First-principles data

transition-state theory on ωB97M-V//r2SCAN+rVV10 predicts that the reaction [C6H5S]* + Mo(CO)6 → [C6H5S]Mo(CO)5* + CO at a full inhibitor layer of benzenethiol (bound by PhSH + OH* → C6H5S* + H2O; 2.7 per nm²) on amorphous Al2O3 with 7.2 OH/nm² (1.11 nm² supercell, gas pressure 10 Pa) (remark: not checked against measurements; from a constrained structure, not a true saddle; one patch of a glass that a learned potential made; the slab has a lower form; with estimated vibrations) has an activation energy for reaction out of the adsorbed state from the Arrhenius equation at 250 °C of 1.48 eV, a common logarithm of the forward reaction rate coefficient (per second, from the adsorbed state) at 250 °C of -2.0, a log10 kr (reverse reaction, kr in s⁻¹) at 250 °C of 3.6 and a log10 of the reaction probability at 250 °C of -10.8.
transition-state theory on r2SCAN+rVV10 gives the reaction O-H* + InCp → O-In* + CpH (InCp = (cyclopentadienyl)indium) at a full inhibitor layer of (dimethylamino)trimethylsilane (bound by SiMe3(NMe2) + H* → SiC3H9* + C2H7N; 2.8 per nm²), less one molecule per cell, on amorphous SiO2 with 4.1 OH/nm² (1.45 nm² supercell, gas pressure 10 Pa) (remark: not checked against measurements; one patch of a glass that a learned potential made; the slab has a lower form; with estimated vibrations) an activation energy for reaction out of the adsorbed state from the Arrhenius equation at 250 °C of 0.77 eV, a log10 of the prefactor of the reaction from the adsorbed state in s⁻¹ at 250 °C of 12.8, a common logarithm of the forward reaction rate coefficient (per second, from the adsorbed state) at 250 °C of 5.4, a log10 kr (reverse reaction, kr in s⁻¹) at 250 °C of 7.4, an Arrhenius activation energy for product desorption into the gas phase at 250 °C of 0.39 eV and a log10 of the frequency factor for desorption of the gaseous product in s⁻¹ at 250 °C of 15.8.
transition-state theory on optB88-vdW//r2SCAN+rVV10 predicts that the reaction [C4H10N]* + MoO2Cl2 → Cl* + [C4H10N]MoO2Cl* at a full inhibitor layer of butylamine (bound by BuNH2 → C4H10N* + ½ H2; 5.6 per nm²) on TiN (100), bare (1.78 nm² supercell, gas pressure 10 Pa) (remark: not checked against measurements; from a constrained structure, not a true saddle; the top may be a constrained point on the way into the layer; with estimated vibrations) has an activation energy for reaction out of the adsorbed state from the Arrhenius equation at 400 °C of 0.52 eV, a common logarithm of the forward reaction rate coefficient (per second, from the adsorbed state) at 400 °C of 8.3, a log10 kr (reverse reaction, kr in s⁻¹) at 400 °C of -9.3 and a log10 of the reaction probability at 400 °C of -4.0.
transition-state theory on optB88-vdW//r2SCAN+rVV10 predicts that the reaction CoCp(CO)2 → Co(C5H5)(CO)* + CO (CoCp(CO)2 = dicarbonyl(cyclopentadienyl)cobalt) on amorphous Si3N4 surface with 4.3 NH2 nm⁻² and 4.3 NH nm⁻² (1.16 nm² supercell, gas pressure 10 Pa) (remark: r2SCAN+rVV10 missed its lab check on sticking probabilities; a spin crossing wasn't calculated; its edge-sharing tetrahedra may be unusually reactive; its electronic state is in doubt; one patch of a glass that a learned potential made; the slab has a lower form; with estimated vibrations) has an activation energy for reaction out of the adsorbed state from the Arrhenius equation at 250 °C of 1.45 eV, a common logarithm of the forward reaction rate coefficient (per second, from the adsorbed state) at 250 °C of -2.8, a log10 kr (reverse reaction, kr in s⁻¹) at 250 °C of 8.0 and a log10 of the reaction probability at 250 °C of -13.1.
transition-state theory on rev-vdW-DF2//r2SCAN+rVV10 predicts that the reaction HfCp(NMe2)3 → C11H22HfN3* + H* (by C-H scission; HfCp(NMe2)3 = (cyclopentadienyl)tris(dimethylamido)hafnium) at a full inhibitor layer of benzenethiol (bound by PhSH → C6H5* + S* + ½ H2; 1.9 per nm²), less one molecule per cell, on pristine Ru(0001) (1.57 nm² supercell, gas pressure 10 Pa) (remark: not checked against measurements; with estimated vibrations) has an activation energy for reaction out of the adsorbed state from the Arrhenius equation at 250 °C of 0.76 eV, a common logarithm of the forward reaction rate coefficient (per second, from the adsorbed state) at 250 °C of 5.8, a log10 kr (reverse reaction, kr in s⁻¹) at 250 °C of 6.0 and a log10 of the reaction probability at 250 °C of -0.1.
transition-state theory on r2SCAN+rVV10 predicts that the reaction O-H* + Ru(acac)3 → O-Ru(acac)2* + Hacac (Ru(acac)3 = tris(acetylacetonato)ruthenium) on model native oxide of Mo: a-MoO3, 4.1 OH nm⁻² (1.46 nm² supercell, gas pressure 10 Pa) (remark: this method missed its lab check on sticking probabilities; an electron probably moves on adsorption; an upper limit; from a constrained structure, not a true saddle; one patch of a glass that a learned potential made; the adsorbed molecule is an ion; with estimated vibrations) has an activation energy for reaction out of the adsorbed state from the Arrhenius equation at 250 °C of 1.03 eV, a log10 of the prefactor of the reaction from the adsorbed state in s⁻¹ at 250 °C of 10.5 and a common logarithm of the forward reaction rate coefficient (per second, from the adsorbed state) at 250 °C of 0.5.
transition-state theory on rev-vdW-DF2//r2SCAN+rVV10 gives the reaction SiMe3Cl → C3H8ClSi* + H* (by C-H scission; SiMe3Cl = chlorotrimethylsilane) on pristine Cu(111) (0.88 nm² supercell, gas pressure 10 Pa) (remark: this method missed its lab check on sticking probabilities) an activation energy for reaction out of the adsorbed state from the Arrhenius equation at 250 °C of 1.30 eV, a common logarithm of the forward reaction rate coefficient (per second, from the adsorbed state) at 250 °C of -0.5, a log10 kr (reverse reaction, kr in s⁻¹) at 250 °C of 5.5 and a log10 of the reaction probability at 250 °C of -12.9.
transition-state theory on r2SCAN+rVV10 predicts that the reaction Hf(NMe2)4 → C8H23HfN4* + H* (by C-H scission; Hf(NMe2)4 = tetrakis(dimethylamido)hafnium) at a full inhibitor layer of hexanethiol (bound by HexSH → C6H13S* + ½ H2; 6.1 per nm²), less one molecule per cell, on bare W(110) (1.48 nm² cell, gas at 10 Pa) (remark: not checked against measurements; from a constrained structure, not a true saddle; the inhibitors move aside, over an unknown barrier; the reference layer relaxed to a lower form; with estimated vibrations) has an activation energy for reaction out of the adsorbed state from the Arrhenius equation at 250 °C of 5.52 eV, a log10 of the prefactor of the reaction from the adsorbed state in s⁻¹ at 250 °C of 8.5, a common logarithm of the forward reaction rate coefficient (per second, from the adsorbed state) at 250 °C of -44.7 and a log10 of the reaction probability at 250 °C of -57.6.
transition-state theory on optB88-vdW//r2SCAN+rVV10 gives the reaction HfCl4 → HfCl4* (between the inhibitors) at a full inhibitor layer of trimethoxy(propyl)silane (bound by Si(nPr)(OMe)3 → SiC5H13O2* + CH2O* + ½ H2; 2.0 per nm²), less one molecule per cell, on bare Mo(110) (1.54 nm² cell, gas at 10 Pa) (remark: not checked against measurements; from a constrained structure, not a true saddle; the top may be a constrained point on the way into the layer; with estimated vibrations) an activation energy for reaction out of the adsorbed state from the Arrhenius equation at 250 °C of 1.86 eV, a common logarithm of the forward reaction rate coefficient (per second, from the adsorbed state) at 250 °C of -4.4, a log10 kr (reverse reaction, kr in s⁻¹) at 250 °C of -7.8 and a log10 of the reaction probability at 250 °C of -0.1.
transition-state theory on ωB97M-V//r2SCAN+rVV10 predicts that the reaction O-H* + HfCp(NMe2)3 → O-Hf(C5H5)(NMe2)2* + HNMe2 (HfCp(NMe2)3 = (cyclopentadienyl)tris(dimethylamido)hafnium) on monoclinic ZrO2(-111), hydroxylated (4.5 bridging OH per nm²) (1.33 nm² supercell, gas pressure 10 Pa) (remark: r2SCAN+rVV10 missed its lab check on sticking probabilities; a lower, reacted state exists; includes a rearrangement of the surface) has an activation energy for reaction out of the adsorbed state from the Arrhenius equation at 250 °C of 0.12 eV and a common logarithm of the forward reaction rate coefficient (per second, from the adsorbed state) at 250 °C of 12.0.
transition-state theory on HSE06-D3(BJ)//r2SCAN+rVV10 gives the reaction Ru(dmbd)(CO)3 → Ru(dmbd)(CO)2* + CO (Ru(dmbd)(CO)3 = tricarbonyl(2,3-dimethylbutadiene)ruthenium) on Si(100)-(2×1), with one Cl on each dimer atom (1.18 nm² cell, gas at 10 Pa) (remark: r2SCAN+rVV10 missed its lab check on sticking probabilities; the saddle may be that of another motion) an activation energy for reaction out of the adsorbed state from the Arrhenius equation at 250 °C of 1.78 eV, a common logarithm of the forward reaction rate coefficient (per second, from the adsorbed state) at 250 °C of -3.1, a log10 kr (reverse reaction, kr in s⁻¹) at 250 °C of 9.4 and a log10 of the reaction probability at 250 °C of -16.5.
transition-state theory on ωB97M-V//r2SCAN+rVV10 predicts that the reaction OH* + benzotriazole → C6H4N3* + H2O on amorphous HfO2 with 6.7 OH/nm² (1.19 nm² supercell, gas pressure 10 Pa) (remark: r2SCAN+rVV10 missed its lab check on sticking probabilities; a lower path may exist; one patch of a glass that a learned potential made; other bonds change too) has an activation energy for reaction out of the adsorbed state from the Arrhenius equation at 250 °C of 0.42 eV, a common logarithm of the forward reaction rate coefficient (per second, from the adsorbed state) at 250 °C of 9.3, a log10 kr (reverse reaction, kr in s⁻¹) at 250 °C of 12.8 and a log10 of the forward rate per site in s⁻¹ at 250 °C, ignoring the reverse reaction of 4.3.